Calculated properties

| Formula | System | Functional | Remark | Result |
|---|---|---|---|---|
| polar o-phase (Pca21) ZrO2 (011) film with 8 layers of metal ions and vacuum on both sides | polar along c, each face carrying 4 H2O per 38 Å² cell, with 1 H⁺ fewer on the positive face and 1 more on the negative face | r²SCAN+rVV10 | not checked against measurements | cation sublattice layer spacing L1–L2 (L1 at the positive face of the polarization P) 1.663 Å; cation sublattice layer spacing L2–L3 (L1 at the positive face of the polarization P) 1.854 Å; cation sublattice layer spacing L3–L4 (L1 at the positive face of the polarization P) 1.773 Å; cation sublattice layer spacing L4–L5 (L1 at the positive face of the polarization P) 1.801 Å; cation sublattice layer spacing L5–L6 (L1 at the positive face of the polarization P) 1.789 Å; cation sublattice layer spacing L6–L7 (L1 at the positive face of the polarization P) 1.806 Å |
| free-standing (0001) film of 5 cation layers cut from layered hexagonal (P63/mmc) GaN | pristine surface, indexed using lattice parameters 3.3, 3.3 and 4.7 Å | r²SCAN+rVV10 | not checked against measurements | mean interplanar spacing of cation planes 1 and 2 over both film surfaces, indexed from each surface inwards 2.255 Å; mean interplanar spacing of cation planes 2 and 3 over both film surfaces, indexed from each surface inwards 2.365 Å |
| polar o-phase (Pca21) HfO2 (100) film with 4 layers of metal ions and vacuum on both sides | c as the polar axis, 2 O removed from each side per 25 Å² cell, 2 F added for every O removed | r²SCAN+rVV10 | not checked against measurements | mean interplanar spacing of cation planes 1 and 2 over both film surfaces, indexed from each surface inwards 2.636 Å; mean interplanar spacing of cation planes 2 and 3 over both film surfaces, indexed from each surface inwards 2.613 Å |
| polar o-phase (Pca21) Hf0.5Zr0.5O2 (001) film with 8 layers of metal ions and vacuum on both sides | polar axis: c, ordering: alternate Hf/Zr planes, supercell: 1×2, O²⁻ transferred from negative to positive face: 1 per 53 Å² | r²SCAN+rVV10 | not checked against measurements | cation sublattice layer spacing L1–L2 (L1 at the positive face of the polarization P) 2.562 Å; cation sublattice layer spacing L2–L3 (L1 at the positive face of the polarization P) 2.497 Å; cation sublattice layer spacing L3–L4 (L1 at the positive face of the polarization P) 2.502 Å; cation sublattice layer spacing L4–L5 (L1 at the positive face of the polarization P) 2.526 Å; cation sublattice layer spacing L5–L6 (L1 at the positive face of the polarization P) 2.524 Å; cation sublattice layer spacing L6–L7 (L1 at the positive face of the polarization P) 2.543 Å |